DFT results

When Au₄In₃Sn (Pmm2) (under biaxial strain of +3% in the (010) plane) is calculated with PET-OMat-S (machine-learned potential), the cell volume per atom is 22.3 Å³/atom.